{"formula": "HfZrIr2Sb2", "sg": "P-4m2", "case": "(110) surface", "xc": "r²SCAN", "surface energy [J/m²]": 2.00}